Simulation summary

Compound, Space group, Theory, Remark, Result
HgMnF2, R-3m, r2SCAN+U+rVV10, -, field gradient Vzz (Mn) 4.79 ×10²¹ V/m²; field gradient's asymmetry (Mn) 0.00; quadrupole coupling size (Mn) 38.2 MHz; highest NQR line (Mn) 11.5 MHz; field gradient Vzz (F) -3.40 ×10²¹ V/m²; field gradient's asymmetry (F) 0.00
Cr₃MnCu₂O₈, "R3̄m, rhombohedral", r2SCAN+U, -, states at the Fermi level per eV per atom of its element (Cu 3d) 0.62; states at the Fermi level per eV per atom of its element (Mn 3d) 0.077; states at the Fermi level per eV per atom of its element (Cr 3d) 0.11; states at the Fermi level per eV per atom of its element (O 2p) 0.075
BiAlMg₆, "Amm2, orthorhombic", r2SCAN, -, permittivity at 633 nm (ε1) -29; permittivity at 633 nm (ε2) 27
Sc2CBr2, P-3m1, r2SCAN+rVV10, -, distance to the next valence band 0.00 eV
Au₂Ba₃, "R3̄, rhombohedral", r2SCAN, -, net magnetic moment 0.03 μB per atom
C₁₄H₂₄F₄N₄Ti, "P1̄, triclinic", r2SCAN+rVV10 shifted to the HSE06 gap, -, onset of direct absorption at 1 per μm 3.52 eV; calculated onset above band gap 0.01 eV; onset of direct absorption at 10 per μm 3.55 eV; direct absorption at 589 nm 0.00 per μm; efficiency of an ideal solar cell 0.5 μm thick by direct absorption 1.2 %
La₄Ge₂As, "I4̄2d, tetragonal", r2SCAN, -, site moments (La) 0.06 μB
CaRbPS₄, "P2₁/m, monoclinic", r2SCAN+rVV10, -, "electrons per atom (filled shells, Rb 4p) 6.0; band centre from the valence band top (filled shells, Rb 4p) -10.04 eV; electrons per atom (filled shells, P 3p) 2.8; electrons per atom (filled shells, S 3p) 4.8; band centre from the valence band top (filled shells, S 3p) -1.93 eV"
CsWCl6, C2/c, r2SCAN+U+rVV10, -, gap slope with pressure -50.0 meV/GPa; calculated gap slope with log volume 0.74 eV; calculated least direct gap slope with log volume 0.66 eV; log moment slope with log volume 0.02; hydrostatic bulk modulus 14.8 GPa
HfVSi, P4/nmm, r2SCAN, -, bulk modulus 172 GPa
Sn₆RhCa₂, "Amm2, orthorhombic", r2SCAN, -, nearest neighbours (Rh–Sn) 2.57 Å; nearest neighbours (Sn–Sn) 2.85 Å; nearest neighbours (Ca–Sn) 3.29 Å
AlNiPt₂, "I4/mmm, tetragonal", r2SCAN, "metallic, and in good metals electrons carry most of the heat", bulk over shear modulus 2.52; longitudinal sound speed 4.83 km/s; transverse sound speed 2.46 km/s; mean sound speed 2.76 km/s; Debye temperature 343 K; minimum lattice thermal conductivity 0.95 W/(m K)
BaLaF6, P-1, r2SCAN, -, other spins edge below the valence band top 0.05 eV; other spins edge above the conduction band bottom 5.81 eV
FeW₃Ta₄, "Pmmm, orthorhombic", r2SCAN, -, volume 16.2 Å³ per atom
C₁₂H₂₄Br₂CaN₆O₇, "C2, monoclinic", r2SCAN+rVV10 shifted to the HSE06 gap, -, refractive index at 589 nm (at 56° from c) 1.59; refractive index at 589 nm (along b) 1.70; refractive index at 589 nm (at 30° from a) 1.72
Au₄Ag₃, "I4/mmm, tetragonal", r2SCAN, -, plasma frequency 7.81 eV; rms Fermi velocity 12.8 ×10⁵ m/s; resistivity times mean free path 10.5 ×10⁻¹⁶ Ω m²; lowest plasma frequency 7.72 eV; highest plasma frequency 7.99 eV; resistivity times mean free path along best axis 10.3 ×10⁻¹⁶ Ω m²